Calculated properties

formula; symmetry; case; theory; average nearest-neighbor distance around Nb (CN = 12) [angstrom]
Ti2TaNbSi2Ge2; Pmm2; 1 + 1 superlattice; PBE; 2.853